First-principles data

Within LC-ωPBE-D3(BJ)/SMD//B3LYP-D4, combined attack by H<sub>3</sub>PO<sub>4</sub>(aq) and H<sub>3</sub>O⁺(aq) on the SiON model cluster Si(OSiH<sub>3</sub>)(NH<sub>2</sub>)<sub>2</sub>-NHSiH<sub>3</sub> with rupture of the Si–N bond (3 further explicit waters, etchant at 1 mol/L, its parts already together, associative path) (remark: this method missed its lab check) is found to have a Gibbs energy of the third intermediate relative to the separated reactants (adduct, 25 °C) of -73.2 kJ/mol, a Gibbs energy of the fourth transition state relative to the separated reactants (Si-O breaks, 25 °C) of -45.2 kJ/mol, a Gibbs energy of the fourth intermediate relative to the separated reactants (adduct, 25 °C) of -69.0 kJ/mol, a Gibbs energy of the fifth transition state relative to the separated reactants (H transfer, 25 °C) of -69.3 kJ/mol, a Gibbs energy of the fifth intermediate relative to the separated reactants (adduct, 25 °C) of -70.7 kJ/mol and a Gibbs energy of the sixth transition state relative to the separated reactants (Si-O forms, 25 °C) of -45.8 kJ/mol. diffusion of the pair of substitutional Sb and a vacancy on Si sites along the (103)[010] symmetric tilt grain boundary in C11b MoSi2 was studied in GGA-PBEsol (remark: not checked against measurements), where its segregation energy from the same defect in bulk MoSi2 (negative if bound) equals -1.28 eV. Dissolved Ca in hexagonal HfB<sub>2</sub> (P6/mmm, hexagonal) (rich limits set by the pure elements or spontaneous vacancies, ignoring other compounds) was studied in RPBE on r2SCAN geometries (remark: the same calculation in r2SCAN missed its lab check; may not be converged with the cell's size; this route is in doubt), where its equilibrium activation energy of diffusion by Hf vacancies, from its most stable site (Hf-rich) equals 10.69 eV and its equilibrium activation energy of diffusion by Hf vacancies, from its most stable site (B-rich) equals 7.75 eV. A Hf atom (bonded to 4 I, and to 2 O of the surface) of intact adsorbed HfI4 on OSiMe3- and OH-terminated amorphous SiO<sub>2</sub> (2.1 and 2.1 per nm², respectively) (coverage 0.69 per nm²) was studied in HSE06 ΔSCF on r2SCAN+rVV10 geometries (remark: not checked against measurements; one small patch, and a learned potential made the glass; the surface is metastable, as it has a lower form; less sure for a transition metal in a compound), where its core-level Hf 4f7/2 binding-energy shift (relative to Hf bonded to 4 I in gaseous HfI4) equals -1.58 eV. the reaction N2H4* → 2 NH2* on Ru(10-15) precovered with 2.2 tmm per nm² (1.35 nm² cell, tmm: trimethylenemethane) was studied in optB88-vdW//rev-vdW-DF2 (remark: not checked against measurements; the layer rearranges into a lower form than its reference; the layer has a lower arrangement that the search missed; the search may have missed a lower arrangement of the layer), where its reaction energy (each species adsorbed separately) equals -2.56 eV. Within PBEsol + non-self-consistent spin-orbit coupling on rescaled r2SCAN geometries, a free-standing 3.12 nm thick (001) film of tetragonal WSi<sub>2</sub> (I4/mmm, tetragonal) (24 atomic layers, both faces Si-terminated and cut 1.29 Å above the next W layer, 300 K, current along [110]) (remark: not checked against measurements) is found to have a ballistic conductance per width of 8.41 G₀/nm, a ballistic conductance per cross-sectional area of 0.209 ×10¹⁵ S/m², a ratio to the bulk's ballistic conductance per area of 1.58 and a ratio to the bulk's conductivity (at the same constant relaxation time) of 1.10. Within HSE06 ΔSCF on r2SCAN+rVV10 geometries, a Mo atom (bonded to 6 F, and to As of the surface) of intact adsorbed MoF6 on bare, unpassivated (110) GaAs (coverage 0.74 per nm²) (remark: not checked against measurements; less sure, as electrons probably drifted into a level that the hole pulls down; functionals disagree widely; less sure for a transition metal in a compound) is found to have a core-level Mo 3d5/2 binding-energy shift (relative to Mo bonded to 6 F in gaseous MoF6) of -6.42 eV. Within rev-vdW-DF2, an ordered monolayer of the amine C18H39N (R-NH2 → RNH2*, R = octadecyl) on pristine (0001) facet of Re (5.08 molecules per nm², 1 per cell) (remark: this kind of calculation missed its lab check; such tilts were far too large) is found to have a tilt of the tails from the surface normal of 32 degrees. A beryllium–phosphorus defect pair (Be<sub>Si</sub>–P<sub>Si</sub>) in 4H-SiC (4H polytype, charge -1, on the Si site with 4 C at 1.88 to 1.89 Å and the Si site with 4 C at 1.89 to 1.90 Å, atom: C with 1 P at 1.76 Å, 2 Si at 1.87 Å and 1 Be at 1.97 Å, 1.8 Å from the defect) was studied in r2SCAN meta-GGA, where its Bader charge of C (ground state) equals -2.50 e and its change in the Bader charge of C (from the perfect crystal) equals 0.23 e. A niobium substitutional on silicon (Nb<sub>Si</sub>) in β-Si<sub>3</sub>N<sub>4</sub> (charge 0, spin 1/2, about Cs symmetry, nucleus: Si with 4 N at 1.69 to 1.74 Å, 3.03 Å from the atom with the most spin, mean of 2 alike) was studied in DD-PBE0 on HSE06 geometries (remark: the isotropic part lacks core polarization), where its isotropic ²⁹Si hyperfine coupling a equals -33.8 MHz and its axial ²⁹Si hyperfine coupling b (A∥ = a + 2b) equals -2.27 MHz. Within r2SCAN-D4/SMD//B3LYP-D4, Si–C bond cleavage in the low-k organosilicate cluster model Si(OH)F<sub>2</sub>–CH<sub>3</sub> by two HF molecules in aqueous solution (3 further explicit waters, etchant at 1 mol/L, its parts already together, associative path) (remark: this method missed its lab check) is found to have a Gibbs energy of the reactant complex relative to the separated reactants (25 °C) of 21.9 kJ/mol, a Gibbs energy of the intermediate relative to the separated reactants (adduct, 25 °C) of 42.9 kJ/mol, a Gibbs energy of the second transition state relative to the separated reactants (Si-C breaks and 3 H transfers, 25 °C) of 123.3 kJ/mol and a Gibbs energy of the product complex relative to the separated reactants (25 °C) of -94.6 kJ/mol. Within DD-r2SCAN, Be on Ga's site next to Mg on Ga's site in beta-Ga2O3 (C2/m) (in its lowest form at each charge) (remark: not checked against measurements) is found to have a relaxation volume (charge 0) of 0.1 Å³, a slope of the formation energy with tensile biaxial strain in the (001) plane (charge 0) of -11 meV/% and a slope of the formation energy with tensile strain under uniaxial stress along [100] (charge 0) of 19 meV/%.